slab model of the orthorhombic Pca21 Hf0.5Zr0.5O2 (101) surface (free-standing, 12 cation layers), P ∥ c, alt. Hf/Zr planes, F⁻ ads. on (+) face, O swapped for F on (−) face, 1 each per 37 Å² by r²SCAN+rVV10 (remark: not checked against measurements) -> average bond length in cation layer 7 from the positive polar surface 2.139 angstrom, average bond length in cation layer 8 from the positive polar surface 2.138 angstrom, average bond length in cation layer 9 from the positive polar surface 2.136 angstrom, average bond length in cation layer 10 from the positive polar surface 2.138 angstrom, average bond length in cation layer 11 from the positive polar surface 2.136 angstrom, average bond length in cation layer 12 from the positive polar surface 2.055 angstrom
slab model of the orthorhombic Pca21 ZrO2 (101) surface (free-standing, 8 cation layers), polar direction c, strained -1.5% along both in-plane directions, compensating ions added per 36 Å² cell: 1 OH⁻ on the positive side, 1 H⁺ on the negative side by r²SCAN+rVV10 (remark: not checked against measurements) -> average bond length in cation layer 7 from the positive polar surface 2.128 angstrom, average bond length in cation layer 8 from the positive polar surface 2.074 angstrom
slab model of the orthorhombic Pca21 HfO2 (011) surface (free-standing, 8 cation layers), top and bottom surfaces each with 3 adsorbed HCl per 37 Å² cell, polar direction c by r²SCAN+rVV10 (remark: not checked against measurements; it may have no barrier to the lower form; only metastable) -> average bond length in cation layer 7 from the positive polar surface 2.159 angstrom, average bond length in cation layer 8 from the positive polar surface 2.200 angstrom